Simulation summary

PET-OMat-S (machine-learned potential) gives In4AlP4As (I-4m2) a formation energy per atom of -0.29 eV/atom.
LDA predicts that Co2Ge3 (C2/c) (remark: doubtful: it includes the strain energy of another functional's geometry) has a formation energy per atom of -0.16 eV/atom.